First-principles data

compound; symmetry; method; remark; transverse wave speed cT in a polycrystalline solid [km s⁻¹]; elastic-constant Debye temperature TD [K]
MnY2Mg3; P4/mmm; r²SCAN; doubtful: it relaxed to a cell whose proportions differ from the given one's by over 8%; 2.694; 306.3
Al3NPAs; Imm2; PBEsol; -; 3.932; 507.6